Q: What does r2SCAN+rVV10 give for a free-standing (010) slab of polar orthorhombic (Pca21) ZrO2 with 6 cation layers (clean slab at +3% equibiaxial strain, polar axis along [001]) (remark: not checked against measurements; it may have no barrier to the lower form; only metastable)?
A: The surface energy (mean of both faces, relative to the equally strained crystal) is 1.93 J/m², the energy relative to the bulk monoclinic (P21/c) phase without strain is 673.1 meV per cation, the energy above the lowest structure found for this film is 50 meV per cation and the magnitude of the difference between its faces' vacuum levels is 0.00 eV.

Task: estimate the PBEsol on r2SCAN+rVV10 geometries result for a self-standing CeO2(110) film of 8 cationic layers derived from the bulk Fm-3m fluorite structure (O → 2 F substitution, 2 per 42 Å² on each side) (remark: not checked against measurements).
Answer: surface energy (mean of both faces, relative to the crystal and free HF and H2O at 0 K) -0.25 J/m², energy relative to the bulk cubic (fluorite, Fm-3m) phase and free HF and H2O at 0 K -80.1 meV per cation, energy change from the bare film (per O replaced by 2 F, taking up HF and giving off H2O, negative if favorable) -1.821 eV and magnitude of the difference between its faces' vacuum levels 0.00 eV

Q: What does LDA on r2SCAN+rVV10 geometries give for an unsupported (010) nanosheet comprising 6 cationic layers of antipolar Pbca-Hf0.5Zr0.5O2 (orientation given for a 10.0 Å × 5.2 Å × 5.1 Å cell, alternating hafnium and zirconium planes, biaxial strain ε = -3%, bare surfaces) (remark: not checked against measurements)?
A: The surface energy (mean of both faces, relative to the equally strained crystal) is 2.12 J/m², the energy relative to the bulk monoclinic (P21/c) phase without strain is 584.1 meV per cation, the energy of the equally strained crystal that it was cut from relative to the bulk monoclinic (P21/c) phase without strain is 57.8 meV per cation and the magnitude of the difference between its faces' vacuum levels is 0.04 eV.

Task: estimate the r2SCAN+rVV10//rev-vdW-DF2 result for a Ni2Al3(02-21) slab [#164] (outer planes as cut: Al2/Al/Ni/Ni at depths of 0.0/0.1/0.8/0.9 Å, axes: 4.0 × 4.0 × 4.9 Å) (remark: not checked against measurements).
Answer: surface energy (at mid-range chemical potentials) 2.13 J/m²

Task: estimate the r2SCAN+rVV10//rev-vdW-DF2 result for a tungsten silicide(112) slab [#139] (outer planes as cut: W/Si/Si/W at depths of 0.0/0.7/1.3/2.0 Å, axes: 3.2 × 3.2 × 7.9 Å) (remark: not checked against measurements).
Answer: surface energy (at mid-range chemical potentials) 3.84 J/m²

Q: What does r2SCAN+rVV10 give for a free-standing (100) film of 6 cation layers cut from monoclinic (P21/c) HfO2 (with 1 × (O added as a peroxide) on each face per 27 Å² cell) (remark: not checked against measurements)?
A: The surface energy (mean of both faces, relative to the crystal and free O2 at 0 K) is 2.44 J/m², the energy relative to the bulk monoclinic (P21/c) phase and free O2 at 0 K is 690.5 meV per cation, the energy change from the bare film (per O added as a peroxide, taking up O2, negative if favorable) is 0.405 eV, the magnitude of the difference between its faces' vacuum levels is 0.91 eV and the change in ionisation energy from the bare film (from the bulk band edge, mean of both faces) is 0.65 eV.

Q: What does LDA on r2SCAN+rVV10 geometries give for a free-standing (100) film of 6 cation layers cut from θ (C2/m) Al2O3 (indexed on a 11.8 × 2.9 × 5.6 Å cell, 2×1 cell, with 1 H2O taken up on each face per 33 Å² cell) (remark: the same calculation in r2SCAN+rVV10 missed its lab check)?
A: The surface energy (mean of both faces, relative to the crystal and free H2O at 0 K) is 0.44 J/m² and the energy change from the bare film (per H2O taken up, negative if favorable) is -0.965 eV.

Task: estimate the r2SCAN+rVV10 result for an isolated AlN(10-10) slab of 2 cation planes built from the P6_3mc wurtzite phase (pristine surface) (remark: not checked against measurements; it may have no barrier to the lower form; only metastable).
Answer: surface energy (mean of both faces) 2.47 J/m², energy relative to the bulk wurtzite (P63mc) phase 1186.8 meV per cation, energy above the lowest structure found for this film 74 meV per cation and magnitude of the difference between its faces' vacuum levels 0.00 eV

Task: estimate the r2SCAN+rVV10 on rescaled PBEsol geometries result for a cobalt disilicide(153) slab (CaF₂ structure, non-reconstructed, cut off-axis from (111), complete Si–Co–Si sandwich atop each terrace, step-edge termination with the next-to-lowest PBEsol energy midway between the Si-rich and Co-rich limits, fewest neighbors on Si (5), no excess of either element) (remark: not checked against measurements).
Answer: surface energy 2.45 J/m²

Task: estimate the HSE06 on r2SCAN+rVV10 geometries result for a free-standing (10-10) film of 4 cation layers cut from wurtzite (P63mc) GaN (bare) (remark: not checked against measurements).
Answer: surface energy (mean of both faces) 1.78 J/m², energy relative to the bulk wurtzite (P63mc) phase 459.5 meV per cation and magnitude of the difference between its faces' vacuum levels 0.00 eV

Task: estimate the PBEsol on r2SCAN+rVV10 geometries result for a free-standing (001) film of 7 cation layers cut from brookite (Pbca) TiO2 (indexed on a 9.2 × 5.4 × 5.1 Å cell, bare) (remark: not checked against measurements).
Answer: surface energy (mean of both faces) 1.03 J/m² and magnitude of the difference between its faces' vacuum levels 0.00 eV

Q: What does PBEsol on r2SCAN+rVV10 geometries give for a cubic MgO (110) slab model (rock salt, Fm-3m, 5 cation layers, no substrate) (pristine surface) (remark: not checked against measurements)?
A: The surface energy (mean of both faces) is 2.38 J/m², the energy relative to the bulk rock salt (Fm-3m) phase is 737.6 meV per cation and the magnitude of the difference between its faces' vacuum levels is 0.00 eV.

Task: estimate the r2SCAN+rVV10 result for an isolated ZnO(0001) slab of 3 cation planes built from the P6_3mc wurtzite phase (2×2 cell, with 1 × (O²⁻ added on the positive face and O²⁻ taken off on the negative face) per 36 Å² cell) (remark: not checked against measurements).
Answer: surface energy (mean of both faces) 1.76 J/m², energy relative to the bulk wurtzite (P63mc) phase 662.8 meV per cation and vacuum level at the polarization's positive face minus that at its negative face -0.16 eV

Task: estimate the r2SCAN on r2SCAN+rVV10 geometries result for a free-standing (01-12) film of 14 cation layers cut from α (corundum, R-3c) Ga2O3 (indexed on a 5.0 × 5.0 × 13.4 Å cell, bare) (remark: not checked against measurements).
Answer: surface energy (mean of both faces) 1.53 J/m², energy relative to the bulk β (C2/m) phase 210.4 meV per cation, energy of the crystal that it was cut from relative to the bulk β (C2/m) phase 28.6 meV per cation and magnitude of the difference between its faces' vacuum levels 0.00 eV

Q: What does optB88-vdW//rev-vdW-DF2 give for a platinum monosilicide(100) slab [#62] (outer planes as cut: Si/Si/Pt/Pt at depths of 0.0/0.8/1.8/1.9 Å, axes: 5.7 × 3.6 × 6.0 Å) (remark: not checked against measurements)?
A: The surface energy (at mid-range chemical potentials) is 1.61 J/m².

Q: What does rev-vdW-DF2 give for a scandium monosilicide(110) slab [#63] (outer planes as cut: Si/Si/Sc/Sc at depths of 0.0/0.6/1.6/2.7 Å, axes: 4.0 × 9.9 × 3.7 Å) (remark: not checked against measurements)?
A: The surface energy (at mid-range chemical potentials) is 1.99 J/m², the surface energy (Si-poor limit) is 2.45 J/m² and the surface energy (Si-rich limit) is 1.54 J/m².

Q: What does rev-vdW-DF2 give for a titanium monosilicide(100) slab [#62] (outer planes as cut: Si/Ti/Ti/Si at depths of 0.0/0.9/1.8/2.7 Å, axes: 6.5 × 3.6 × 5.0 Å) (remark: not checked against measurements)?
A: The surface energy is 2.79 J/m².

Q: What does rev-vdW-DF2 give for a platinum dialuminide(210) slab [#225] (outer planes as cut: Al2/Pt/Al2/Pt at depths of 0.0/0.7/1.3/2.0 Å) (remark: not checked against measurements)?
A: The surface energy (at mid-range chemical potentials) is 1.62 J/m², the surface energy (Al-poor limit) is 1.69 J/m² and the surface energy (Al-rich limit) is 1.55 J/m².

Task: estimate the r2SCAN+rVV10//rev-vdW-DF2 result for a nickel monosilicide(101) slab [#62] (outer planes as cut: Si/Si/Ni2/Ni at depths of 0.0/0.6/0.8/2.2 Å, axes: 5.2 × 3.4 × 5.6 Å) (remark: not checked against measurements).
Answer: surface energy 2.27 J/m²

Q: What does LDA on rescaled PBEsol geometries give for the (3 -1 1) face of iridium [#225] (vicinal to (100), no surface reconstruction) (remark: not checked against measurements)?
A: The surface energy is 3.48 J/m².

Task: estimate the r2SCAN+rVV10 on rescaled PBEsol geometries result for the (775) surface of Al [Fm-3m] (unreconstructed, vicinal to (111)) (remark: not checked against measurements).
Answer: surface energy 1.18 J/m²
Measurements on Al (fcc, Fm-3m) find a mean surface energy of 1.085 J/m² (polycrystal).

Task: estimate the r2SCAN+rVV10//rev-vdW-DF2 result for a titanium trialuminide(102) slab [#139] (axes: 3.8 × 3.8 × 8.6 Å) (remark: not checked against measurements).
Answer: surface energy 2.22 J/m²

Q: What does one-shot HSE06 on r2SCAN+rVV10 orbitals and geometries give for a free-standing (0001) film of 4 cation layers cut from hexagonal (P-3m1) La2O3 (Miller indices referred to a 3.9 × 3.9 × 6.1 Å cell, under +2% biaxial strain, clean surfaces) (remark: not checked against measurements)?
A: The surface energy (mean of both faces, relative to the equally strained crystal) is 0.82 J/m², the energy relative to the bulk hexagonal (P-3m1) phase without strain is 386.4 meV per cation and the energy of the equally strained crystal that it was cut from relative to the bulk hexagonal (P-3m1) phase without strain is 30.6 meV per cation.

Q: What does optB88-vdW//rev-vdW-DF2 give for a dipalladium silicide(10-11) slab [#189] (outer planes as cut: Pd/Pd/Pd/Si at depths of 0.0/0.3/0.8/1.0 Å) (remark: not checked against measurements)?
A: The surface energy (at mid-range chemical potentials) is 1.64 J/m².